First-principles data

CuInP2S6 monolayer (CuInP2S6-type), with -4% strain applied biaxially, polarization flipped uniformly at constant lattice parameters by GGA-PBEsol (remark: not checked against measurements) => switching barrier 74.82 meV per 10-atom cell